First-principles data

Formula  Space group  System  Method  Remark  Result
MgPb<sub>4</sub>Se<sub>5</sub>  I4, #79  -  PET-MAD-S 1.6 (machine-learned potential)  -  B<sub>0</sub> 44 GPa
rutile GeO<sub>2</sub>  P4<sub>2</sub>/mnm, #136  Li<sub>Ge</sub> center, 1 in every 8 substituted  GGA-PBEsol  -  substitution energy E<sub>sub</sub> 5.79 eV
Ta<sub>3</sub>B<sub>2</sub>  P4/mbm, #127  Se<sub>B</sub> center, 1 in every 12 substituted  rev-vdW-DF2  doubtful: it includes the strain energy of another functional's geometry  substitution energy E<sub>sub</sub> 2.50 eV
Ta12MoW5  P-1  far pair  r2SCAN+SOC  doubtful: it includes the strain energy of another functional's geometry  pair association energy (negative favors association) -0.003 eV
CoIrZrMg  F-43m, #216  Pt<sub>Co</sub> center, 1 in every 8 substituted  HSE  doubtful: it includes the strain energy of another functional's geometry  substitution energy E<sub>sub</sub> -6.51 eV
NbTi<sub>3</sub>Zr<sub>3</sub>N<sub>7</sub>  Cm, #8  H<sub>N</sub> center (site 1 of 7), 1 in every 21 substituted  r²SCAN  -  substitution energy E<sub>sub</sub> 2.79 eV
antiperovskite AuRb<sub>3</sub>O  -  neutral H<sub>i</sub> center, supercell size: 40 atoms  B1WC  -  largest single-site spin moment (m<sub>max</sub>) 0.092 μ_B
CoMnVSi  F-43m, #216  -  GGA-PBEsol  -  DOS within ~0.2 eV of E<sub>F</sub> 0.873 states/eV per atom; avg. Fermi velocity v<sub>F</sub> 1.861 10⁵ m/s; spin polarization near E<sub>F</sub> 76.12 %; Hill shear modulus 94.22 GPa; Young's modulus E in the Hill approximation 252.2 GPa; stiffness matrix element C11 333.1 GPa
Al<sub>2</sub>Cu<sub>2</sub>Pd<sub>2</sub>ZrHf  P-4m2, #115  neutral Al<sub>Cu</sub> center, supercell size: 32 atoms  r²SCAN  -  average outward breathing displacement of the defect's nearest neighbours 0.067 Å; largest host-atom relaxation distance 0.093 Å
InCu<sub>2</sub>Rh  P4/mmm, #123  -  GGA-PBEsol  -  DOS within ~0.4 eV of E<sub>F</sub> 0.293 states/eV per atom
NiV  P4/mmm, #123  (110) surface plane, 7.0 Å thick layer  HSE  -  workfunction 4.31 eV
AgBC<sub>4</sub>N<sub>4</sub>  P-43m, #215  Te<sub>Ag</sub> center, 1 in every 4 substituted  HSE  -  calculated maximum gap around the Fermi energy 2.064 eV; calculated energy of the lowest unoccupied state relative to the highest occupied state 1.788 eV; net μ<sub>spin</sub> per cell 1 μ_B; largest single-site spin moment (m<sub>max</sub>) 0.305 μ_B